[TASK] V_C near the interface of SiO₂ on the 4H polytype of SiC, (112̄0) face, 4H-SiC side of interface 1, depth 0.7 Å, site with 4 Si neighbors (remark: one site in one model; shallow levels aren't counted; the defect moves or rebonds away from this site; includes a wider rearrangement of the stack): lowest-formation-energy charge state with the Fermi level at the valence band edge of 4H-SiC = 2 e, q(EF = EC), 4H-SiC = -2 e